First-principles data

r2SCAN meta-GGA predicts that vacancy-assisted Cu migration in cubic Ag in Fm-3m (substituting for Ag, as a complex with a vacant Ag site) has a QTAIM charge of Cu in the ground-state configuration of 0.11 e, a Cu magnetic moment in the lowest-energy configuration of 0 Bohr magnetons, a relaxation volume Ω<sub>rel</sub> of the lowest-energy state of -11.0 Å³ and a minimum Cu-Ag distance in the ground state of 2.84 angstrom. r2SCAN on r2SCAN+rVV10 geometries gives a surface Cu atom (bonded to H and O; 0.8 Å below the adsorbate-free surface's top heavy atom) beside reacted SiH3(NiPr2) (split into C6H16NSi (on Cu and O) and H (on Cu)) on pristine Cu<sub>2</sub>O(111) (adsorbate coverage of 0.81 per nm²) (remark: another termination may be more stable; the surface is metastable, as it has a lower form; includes a rearrangement of the slab; other products may be lower) a Bader charge on Cu in the ground state of 0.36 e and a final-state partial charge on Cu from Bader analysis, including the charge of the core hole of 0.88 e. r2SCAN meta-GGA predicts that vacancy-assisted Cu migration in cubic AlIr in Pm-3m (substituting for Ir, as a complex with a vacant Ir site) has a QTAIM charge of Cu in the ground-state configuration of -0.64 e, a Cu magnetic moment in the lowest-energy configuration of 0 Bohr magnetons, a relaxation volume Ω<sub>rel</sub> of the lowest-energy state of -6.2 Å³, a minimum Cu-Al distance in the ground state of 2.54 angstrom and a minimum Cu-Ir distance in the ground state of 2.94 angstrom.